vapor-phase conversion of MoF5 and BH3 into MoHF4 and BH2F by exchange of ligands by CCSD(T)//ωB97X-D3(BJ) (remark: not checked against measurements; its basis overbinds saddles with such heavy atoms, so the barrier is probably too low) => transition-state enthalpy at 298 K (relative to the separated reactants, doublet path, step 2 of 2) -58.8 kJ/mol
the gas-phase ligand exchange Ni(CH2CHCH2)2 + AlH3 → NiH(CH2CHCH2) + AlH2(CH2CHCH2) by r2SCAN-D4//ωB97X-D3(BJ) (remark: not checked against measurements) => enthalpy of the singlet transition state for step 2 of 2 relative to the separated reactants at 298 K -105.8 kJ/mol
vapor-phase conversion of RhF6 and AlCl3 into RhClF5 and AlCl2F by exchange of ligands by r2SCAN-D4//ωB97X-D3(BJ) (remark: not checked against measurements; a lower saddle may exist) => transition-state enthalpy at 298 K (relative to the separated reactants, quartet path, step 2 of 2) -88.6 kJ/mol
the gas-phase protolysis RhCl(CO)2 + N2H4 → Rh(NH2NH)(CO)2 + HCl by CCSD(T)//ωB97X-D3(BJ) (remark: the same calculation in ωB97M-V missed its lab check on activation energies; its basis overbinds saddles with such heavy atoms, so the barrier is probably too low) => enthalpy of the singlet transition state for step 1 of 2 relative to the separated reactants at 298 K -58.8 kJ/mol
gas-phase ligand exchange Cu(iPr-amd) + BH3 → CuH + BH2N(C(CH3)(NCH(CH3)2))(CH(CH3)2), iPr-amd: N,N'-diisopropylacetamidinate by PBE0-D3(BJ)//ωB97X-D3(BJ) (remark: not checked against measurements) => enthalpy of the singlet transition state for step 2 of 2 relative to the separated reactants at 298 K -233.2 kJ/mol
gas-phase insertion reaction of SiH2 with RhH(CO)4 giving Rh(SiH3)(CO)4 by PW6B95-D3(BJ)//ωB97X-D3(BJ) (remark: the same calculation in ωB97M-V missed its lab check on activation energies; a lower saddle may exist) => enthalpy of the singlet transition state for step 1 of 2 relative to the separated reactants at 298 K -49.7 kJ/mol
the gas-phase ligand exchange IrCp(CO)2 + AlH3 → IrH(CO)2 + AlH2Cp by PW6B95-D3(BJ)//ωB97X-D3(BJ) (remark: not checked against measurements; one step's saddle wasn't found in DFT) => enthalpy of the singlet transition state for step 1 of 2 relative to the separated reactants at 298 K 31.5 kJ/mol
gas-phase oxidative addition WCp2 + SiH4 → WH(SiH3)Cp2 by ωB97M-V//ωB97X-D3(BJ) (remark: this method missed its lab check on activation energies; part of the path wasn't followed, so the barrier may be higher; strong spin-orbit coupling is left out) => transition-state enthalpy at 298 K (relative to the separated reactants, triplet path) 43.0 kJ/mol
vapor-phase conversion of MoBr4 and AlH3 into MoHBr3 and AlH2Br by exchange of ligands by PW6B95-D3(BJ)//ωB97X-D3(BJ) (remark: not checked against measurements; the saddle lies below the separated products; part of the path wasn't followed, so the barrier may be higher) => transition-state enthalpy at 298 K (relative to the separated reactants, triplet path) -68.6 kJ/mol
gas-phase ligand exchange Mo(CH2CHCH2)Cp(CO)2 + Al(CH3)3 → Mo(CH2CHCH2)(CH3)(CO)2 + Al(CH3)2Cp by PBE0-D3(BJ)//ωB97X-D3(BJ) (remark: not checked against measurements) => enthalpy of the singlet transition state for step 1 of 2 relative to the separated reactants at 298 K 141.9 kJ/mol
the gas-phase ligand exchange Rh(C2H4)2(acac) + AlH3 → RhH(C2H4)2 + AlH2(acac), acac: acetylacetonate by PBE0-D3(BJ)//ωB97X-D3(BJ) (remark: not checked against measurements) => enthalpy of the singlet transition state for step 2 of 2 relative to the separated reactants at 298 K -158.8 kJ/mol
gas-phase ligand exchange IrCp(CO)2 + AlCl3 → IrCl(CO)2 + AlCpCl2 by ωB97M-V//ωB97X-D3(BJ) (remark: not checked against measurements; one step's saddle wasn't found in DFT) => enthalpy of the singlet transition state for step 2 of 2 relative to the separated reactants at 298 K 24.7 kJ/mol
vapor-phase conversion of SiF4 and Al(CH3)2Cl into SiClF3 and Al(CH3)2F by exchange of ligands by PBE0-D3(BJ)//ωB97X-D3(BJ) (remark: not checked against measurements) => enthalpy of the singlet transition state for step 1 of 2 relative to the separated reactants at 298 K 17.5 kJ/mol
gas-phase oxidative addition Rh(MeCp) + SiH2Cl2 → Rh(SiH2Cl)(MeCp)Cl by r2SCAN-D4//ωB97X-D3(BJ) (remark: the same calculation in ωB97M-V missed its lab check on activation energies) => enthalpy of the singlet transition state for step 2 of 2 relative to the separated reactants at 298 K -164.4 kJ/mol
gas-phase reaction HfCl4 + SiH3OSiOSiH3 → Hf(SiCl(OSiH3)2)Cl3, second reactant: a molecular model of a twofold Si, which is a silylene; surface modeled: silica by PW6B95-D3(BJ)//ωB97X-D3(BJ) (remark: not checked against measurements) => enthalpy of the singlet transition state for step 2 of 2 relative to the separated reactants at 298 K -38.7 kJ/mol
gas-phase reaction of RuH2(PF3)3 with H2 giving the oxidative-addition product RuH4(PF3)3 by PBE0-D3(BJ)//ωB97X-D3(BJ) (remark: the same calculation in ωB97M-V missed its lab check on activation energies) => enthalpy of the singlet transition state for step 2 of 2 relative to the separated reactants at 298 K -65.3 kJ/mol
the gas-phase reaction Al(CH3)3 + Si(OH)3(Si(OH)3) → Al(Si(OH)3)(CH3)2 + Si(OH)3(CH3), second reactant: a molecular model of an oxygen vacancy, which is an Si-Si bond; surface modeled: silica by ωB97M-V//ωB97X-D3(BJ) (remark: not checked against measurements; another of the model's groups binds in the highest saddle, which may lie too low) => enthalpy of the singlet transition state for step 2 of 2 relative to the separated reactants at 298 K 43.9 kJ/mol
gas-phase reaction between MoO2F2 and HCHO yielding the addition product Mo(HCOO)(OH)F2 by PBE0-D3(BJ)//ωB97X-D3(BJ) (remark: not checked against measurements) => enthalpy of the singlet transition state for step 2 of 2 relative to the separated reactants at 298 K 161.2 kJ/mol
the gas-phase ligand exchange Ru(Me-amd)2(CO)2 + BH3 → RuH(Me-amd)(CO)2 + BH2N(C(CH3)(NCH3))(CH3), Me-amd: N,N'-dimethylacetamidinate by PBE0-D3(BJ)//ωB97X-D3(BJ) (remark: not checked against measurements) => enthalpy of the singlet transition state for step 1 of 2 relative to the separated reactants at 298 K -91.3 kJ/mol
gas-phase reaction of RhCl(PF3) with SiH2Cl2 giving the oxidative-addition product Rh(SiH2Cl)Cl2(PF3) by r2SCAN-D4//ωB97X-D3(BJ) (remark: the same calculation in ωB97M-V missed its lab check on activation energies) => enthalpy of the singlet transition state for step 2 of 2 relative to the separated reactants at 298 K -117.5 kJ/mol
gas-phase ligand exchange Rh(acac)(cod) + Zn(C2H5)2 → Rh(C2H5)(cod) + Zn(C2H5)(acac), acac: acetylacetonate, cod: 1,5-cyclooctadiene by PBE0-D3(BJ)//ωB97X-D3(BJ) (remark: not checked against measurements; the saddle lies below the separated products; part of the path wasn't followed, so the barrier may be higher) => enthalpy of activation at 298 K measured from the separated reactants along the singlet path 14.6 kJ/mol
the gas-phase ligand exchange MoOCl4 + Al(CH3)3 → MoO(CH3)Cl3 + Al(CH3)2Cl by PBE0-D3(BJ)//ωB97X-D3(BJ) (remark: not checked against measurements) => enthalpy of the singlet transition state for step 2 of 2 relative to the separated reactants at 298 K -41.4 kJ/mol
vapor-phase conversion of CrO2Cl2 and BH3 into CrH(O)2Cl and BH2Cl by exchange of ligands by r2SCAN-D4//ωB97X-D3(BJ) (remark: not checked against measurements) => enthalpy of the singlet transition state for step 2 of 2 relative to the separated reactants at 298 K -39.1 kJ/mol
gas-phase reaction HfCpCl3 + HOSiH2OSiH2OH → Hf(OSiH2OSiH2OH)Cl3 + CpH, path: direct proton transfer from the second OH; second reactant: a molecular model of a pair of neighbouring silanols; surface modeled: silica by PBE0-D3(BJ)//ωB97X-D3(BJ) (remark: not checked against measurements) => enthalpy of the singlet transition state for step 2 of 2 relative to the separated reactants at 298 K 21.1 kJ/mol